Computed values

| Crystal | Space group | Method | Result | lab value |
|---|---|---|---|---|
| orthorhombic Pb3EuS4 | Cmmm | r2SCAN+rVV10 | density ρ 7.17 g/cc; E_hull (compound itself excluded from the hull) 7 meV/atom; cohesive energy (E_coh) 4.12 eV/atom; density of states at the Fermi level 0.11 per eV per atom | - |
| cubic CaF2 | Fm-3m | r²SCAN | density ρ 3.22 g/cc; E_hull (compound itself excluded from the hull) -1389 meV/atom; cohesive energy (E_coh) 5.53 eV/atom | density 3.2 g/cm³ (fluorite, colorless), cohesive energy 370 kcal/mol, or 5.35 eV per atom (total bonding energy per mole of formula units) |
| cubic CsRbAu2 | Fm-3m | r²SCAN | density ρ 6.89 g/cc; E_hull (compound itself excluded from the hull) 24 meV/atom; cohesive energy (E_coh) 2.39 eV/atom | - |
| tetragonal LiBF4 | I41/a | r²SCAN | density ρ 2.42 g/cc; E_hull (compound itself excluded from the hull) 33 meV/atom; cohesive energy (E_coh) 5.02 eV/atom | LiBF4 (P3121): density 1.967 g/cm³ |
| tetragonal BaPt2Cd4 | P42/mnm | GGA-PBE | density ρ 9.92 g/cc; E_hull (compound itself excluded from the hull) -34 meV/atom; cohesive energy (E_coh) 2.75 eV/atom; density of states at the Fermi level 0.38 per eV per atom | - |
| monoclinic CaFeF6 | C2/c | r2SCAN+U | density ρ 3.14 g/cc; E_hull (compound itself excluded from the hull) 20 meV/atom | - |
| TiFe2Zn | I4/mmm | r²SCAN | density ρ 7.09 g/cc; cohesive energy (E_coh) 3.92 eV/atom; density of states at the Fermi level 0.688 per eV per atom | - |
| trigonal NiTcO3 | P-31c | r2SCAN+U | density ρ 6.58 g/cc; E_hull (compound itself excluded from the hull) 79 meV/atom | - |
| trigonal KAg3Mn(CN)6 | P312 | r²SCAN | density ρ 2.93 g/cc; E_hull (compound itself excluded from the hull) 297 meV/atom; cohesive energy (E_coh) 4.99 eV/atom | - |
| orthorhombic La2Pt2Zn | Immm | r²SCAN | density ρ 10.68 g/cc; E_hull (compound itself excluded from the hull) 78 meV/atom; cohesive energy (E_coh) 5.15 eV/atom; density of states at the Fermi level 0.68 per eV per atom | - |
| KCo2TcS4 | Cm | r2SCAN+rVV10 | density ρ 3.38 g/cc; cohesive energy (E_coh) 4.37 eV/atom; density of states at the Fermi level 0.186 per eV per atom | - |
| tetragonal Ba2CuTa3O10 | P4/mmm | r2SCAN+rVV10 | density ρ 6.87 g/cc; E_hull (compound itself excluded from the hull) 94 meV/atom; cohesive energy (E_coh) 6.87 eV/atom | - |
| orthorhombic Na3Ga2Sn2Bi | Cmcm | r2SCAN+rVV10 | density ρ 5.23 g/cc; cohesive energy (E_coh) 2.64 eV/atom; density of states at the Fermi level 0.131 per eV per atom | - |
| tetragonal BaCaIrH5 | P4mm | r²SCAN | density ρ 5.59 g/cc; E_hull (compound itself excluded from the hull) 23 meV/atom; cohesive energy (E_coh) 3.54 eV/atom | - |
| trigonal RbAlW2O8 | P-3m1 | r²SCAN | density ρ 5.01 g/cc; E_hull (compound itself excluded from the hull) 14 meV/atom; cohesive energy (E_coh) 6.14 eV/atom | - |
| triclinic Cu(NO3)2 | P-1 | GGA-PBEsol | density ρ 2.66 g/cc | - |